DFT results

| Compound | Case | Theory | Remark | Nearest-neighbor distance of Sn [Å] |
|---|---|---|---|---|
| Sn interstitial in a-Si2N2O | net charge +1, mean of per-cell minimum-energy sites | r2SCAN | this method missed its lab check; a learned potential made the glass; the guest binds to a flaw of the glass in some cells | 2.18 |